crystal; symmetry; system; method; remark; computed band gap [eV]
Sc-Zr compound Sc4Zr5; #139; (101) surface, 8.1 Å film; DFT (LDA); -; 0.00
RbBS3 (001); #14; 11.2 Å film; DFT-HSE06; -; 3.25
Mg-La-Ir-Pd compound Mg3La3IrPd2; #189; (10-10) surface, 19.4 Å film; v2-sregTM; -; 0.00
BaMgSi; Pnma; -; evGW@r2SCAN; -; 0.32
Ta-W-Mo compound TaW5Mo4; #123; (110) surface, 8.9 Å film; DFT-HSE06; -; 0.00
Rh-Sn compound Rh3Sn; #221; (111) surface, 9.0 Å film; DFT-HSE06; -; 0.00
BaAsF (001); #63; 8.7 Å film; DFT (LDA); -; 0.00
Ca-La compound Ca4La; #166; -; r2SCAN+SOC; -; 0.00
Hg4SiGe3S4; #8; -; DFT-PBEsol; -; 0.00
V-Sn compound VSn; #191; (10-10) surface, 12.5 Å film; HISS; -; 0.00
PtTa2Se6; C2/m; -; HSE06+D3(BJ); -; 0.00
Sr-Mg-Pt-Ga compound SrMg2PtGa; #107; (100) surface, 6.6 Å film; DFT-PBEsol; -; 0.00
neptunium chloride (NpCl3); #176; (0001) surface, 6.3 Å film; HSEsol; doubtful; 2.99
Ga4AlBN4BiSb; Cm; -; vdW-DF3-opt2; -; 0.00
SrCa5S6; C2/m; -; DFT-PBEsol; -; 2.18
lithium barium copper phosphide (LiBa2CuP2); #187; (11-20) surface, 6.4 Å film; HISS; -; 1.34
CdZn3Se2Te2; R3m; (11-20) surface, 4.2 Å film; DFT-HSE06; -; 3.10
silver mercury aluminum telluride (AgHg2AlTe4); #121; -; mTASK; -; 0.94
Cd2ZnSeTe2; #36; -; sX-LDA; -; 1.40
lanthanum nickel titanium oxide (La2NiTiO6); #148; (11-20) surface, 11.1 Å film; HISS; not the ground state; 4.86
Nb-W compound NbW; #227; (111) surface, 11.1 Å film; HISS; -; 0.00
sodium magnesium aluminum selenide (NaMg2AlSe4); #121; (100) surface, 6.3 Å film; SOGGA; -; 1.59
zirconium molybdenum nitride (ZrMoN); #129; -; DFT-r2SCAN; -; 0.00
aluminum silicide (Al12Si); #204; (001) surface, 3.8 Å film; HISS; -; 0.00